Si(OEt)4 adsorbed on hydroxylated bixbyite Y2O3(111), with 3.1 bridging OH per nm² (molecular adsorption, coverage 0.52 nm⁻²) was studied in r2SCAN+rVV10, where its shortest bond from adsorbate O to surface Y equals 2.38 Å, its shortest bond from adsorbate Si to surface O equals 1.75 Å, its maximum change in Si–O bond length upon adsorption equals 0.111 Å and its maximum change in C–O bond length upon adsorption equals -0.022 Å.